hybrid DFT (HSE06) gives the zirconium titanium niobium nitride Zr₃Ti₂NbN₆ in P3m1 a B0 of 291 GPa.

SCAN+rVV10 gives a neutral Ba monovacancy (V_Ba) (site 2 of 2) in barium bismuth niobium oxide Ba₂BiNbO₆ in R3 (30-site supercell) (remark: doubtful) a total spin magnetic moment of the cell of 0.250 μ_B and a highest spin moment of any atom of 0.066 μ_B.

DFT (r2SCAN) predicts that a neutral Sn antisite on the vanadium site (Sn_V) in intermetallic V₂FeNiSn₂ in I-42d (24-atom simulation cell, with respect to the elemental phases) (remark: doubtful: it includes the strain energy of another functional's geometry) has an E_f of 1.09 eV.

r²SCAN+SOC predicts that a neutral Au monovacancy (V_Au) (next to 3 Au, 4 Rh and 7 Zn) in intermetallic Rh₂Au₃Zn₄ in P-3m1 (36-atom simulation cell, with respect to the elemental phases) (remark: doubtful: it includes the strain energy of another functional's geometry) has an E_f of 0.80 eV.

PBEsol+DMFT predicts that the (11-20) surface of manganese gold nitride Mn₂AuN in R-3m (thickness t = 5.7 Å) has a largest long-lived d-shell local moment in the paramagnetic state of 3.608 μ_B and a maximum instantaneous local moment of a d shell of 3.780 μ_B.

r²SCAN+D4 gives a sheet of CuS2C2O6F6 in P-1 (1 layer) an orientationally averaged effective hole mass (harmonic average) of 2.653 m_0 and a highest spin moment of any atom of 0.756 μ_B.

DFT (PBEsol) gives the (11-20) surface of titanium tantalum zinc carbide TiTaZnC in R3m (thickness t = 9.2 Å) a mean density of states in a window of roughly ±0.2 eV centred on EF of 0.623 states/eV per atom.

DFT (PBEsol) predicts that a neutral Zr antisite on the vanadium site (Zr_V) in zirconium vanadium carbide Zr₃V₂C₅ in C2/m (30-site supercell) has a mean density of states in a window of roughly ±0.4 eV centred on EF of 0.362 states/eV per atom.

mBEEF predicts that the (11-20) surface of magnesium cadmium zinc telluride Mg₂CdZnTe₄ in R3m (thickness t = 11.2 Å) (remark: doubtful: it includes the strain energy of another functional's geometry) has a surface energy of 0.29 J m-2.

DFT (PBEsol) gives substitutional O on the N site (O_N) (site 2 of 6) in scandium gallium aluminum nitride ScGaAl₄N₆ in P3m1 (1-in-24 replacement) a ΔE_sub of -0.91 eV.

DFT (r2SCAN) predicts that the niobium sulfide Nb₂S₅ in C2/c has an orientationally averaged effective hole mass (harmonic average) of 0.550 m_0.

PET-OMat-S (machine-learned potential) gives substitutional Nb on the Se site (Nb_Se) in Gd₅Se₂O₁₀Br₃ in C2/m (1-in-4 replacement) a ΔE_sub of -3.68 eV.

r²SCAN+rVV10 gives the (110) surface of strontium technetium oxide SrTcO₃ in C2/m (thickness t = 10.4 Å) an E_vac − E_VBM of 3.79 eV.

BLYP gives BeZnCd₂SeTe₃ in Cm (remark: doubtful: it includes the strain energy of another functional's geometry) an energy relative to the composition-weighted average of BeZn₃SeTe₃ and BeCd₃SeTe₃ in their Cm forms of 7.331 meV per atom.

GAM predicts that a neutral He interstitial in Pd2SnSe3 in P-3 (36-atom cell, from the pure elements) (remark: doubtful: it includes the strain energy of another functional's geometry) has an E_f of 0.98 eV.

SevenNet-l3i5 (machine-learned potential) predicts that intermetallic Mn₃Ga₂Al₂ in C2/m (remark: without LO-TO splitting) has an ω_max(Γ) of 346 cm^-1.

PBEsol+SOC gives the (110) surface of intermetallic TiVFeCo in F-43m (thickness t = 4.1 Å) (remark: doubtful) a mean density of states in a window of roughly ±0.2 eV centred on EF of 1.131 states/eV per atom, a highest spin moment of any atom of 0.612 μ_B and a largest orbital moment magnitude on any atom of 0.023 μ_B.

DFT (r2SCAN) predicts that a neutral Ag monovacancy (V_Ag) (site 2 of 3) in intermetallic Ag₅Zn₂Ga₄ in P-1 (33-site supercell) has an avg. 1NN radial relaxation around the defect (+ outward, − inward) of -0.062 Å and a max. displacement of host atoms of 0.189 Å.

PET-OMat-S (machine-learned potential) gives a neutral Cs monovacancy (V_Cs) (18-fold site) in ordered Cs₁.₅Li₁.₅As in R-3m (32-atom simulation cell, with respect to the elemental phases) an E_f of 0.82 eV.

r²SCAN+rVV10 predicts that a nanosheet of ordered HfS₁.₆Se₀.₄ in C2/m (layer count 2) has an EA of 5.10 eV.

hybrid DFT (HSE06) gives the neutral K self-interstitial (Kᵢ) in potassium indium bismuth chloride K₂InBiCl₆ in R3 (30-site supercell) a calculated max. energy gap near EF of 2.194 eV, a calculated E_gap (HOMO-LUMO) of 0.000 eV, a total spin magnetic moment of the cell of 1 μ_B and a highest spin moment of any atom of 0.435 μ_B.

DFT (r2SCAN) gives Mn₄PSb₂As in Pm (remark: doubtful: it relaxed to a cell whose proportions differ from the given one's by over 8%) a net magnetic moment μ of 1.84 μ_B/atom.

DFT (LDA) predicts that Sc₂SbTe in P4/mmm has a mean density of states in a window of roughly ±0.2 eV centred on EF of 0.518 states/eV per atom and an average vF of 5.176 10⁵ m/s.

DFT (r2SCAN) predicts that WCoGe₂Si₂ in P4/mmm has an E_form of 0.07 eV atom⁻¹.